DFT results

HfZr3O8 [P-42m] was studied in hybrid DFT (HSE06), where its calculated minimum vertical gap between the valence and conduction bands equals 5.90 eV.

AlBe2N4P [Pmn2_1] was studied in r2SCAN+rVV10, where its calculated minimum vertical gap between the valence and conduction bands equals 5.90 eV.

Within hybrid DFT (HSE06), CsKNaO4P [P2_13] is found to have a calculated minimum vertical gap between the valence and conduction bands of 5.75 eV.

Within hybrid DFT (HSE06), CuMg3AlTe5 (copper magnesium aluminum telluride) [C222] is found to have a calculated minimum vertical gap between the valence and conduction bands of 2.50 eV.

Within hybrid DFT (HSE06), Tm2OS2 [P21/c] (remark: 4f levels left out) is found to have a calculated minimum vertical gap between the valence and conduction bands of 3.74 eV.

Within hybrid DFT (HSE06), Sr2CoTaO6 (strontium cobalt tantalum oxide) [P-62c] is found to have a calculated minimum vertical gap between the valence and conduction bands of 4.39 eV and a calculated electronic band gap E_g with SOC included of 4.31 eV.

Gd3I3KNO2 [Fmmm] was studied in hybrid DFT (HSE06), where its calculated minimum vertical gap between the valence and conduction bands equals 3.16 eV and its calculated electronic band gap E_g with SOC included equals 3.12 eV.

Within hybrid DFT (HSE06), In2AlP3 (indium aluminum phosphide) [Cmc2_1] is found to have a calculated minimum vertical gap between the valence and conduction bands of 2.28 eV, a mass density of 4.07 g/cc and a formation energy with respect to competing phases of 5 meV per atom.

Within hybrid DFT (HSE06), AsCd2Cs2I3 [P-4m2] is found to have a calculated minimum vertical gap between the valence and conduction bands of 2.31 eV and a calculated electronic band gap E_g with SOC included of 2.12 eV.

ZnBeSe2 (zinc beryllium selenide) [I-42d] was studied in hybrid DFT (HSE06), where its calculated minimum vertical gap between the valence and conduction bands equals 3.58 eV and its calculated electronic band gap E_g with SOC included equals 3.44 eV.

BeSb2Si [I-42d] was studied in hybrid DFT (HSE06), where its calculated minimum vertical gap between the valence and conduction bands equals 1.33 eV and its mass density equals 4.79 g/cc.

KTb2I7 (potassium terbium iodide) [C2/m] was studied in hybrid DFT (HSE06) (remark: 4f levels left out), where its calculated minimum vertical gap between the valence and conduction bands equals 2.92 eV.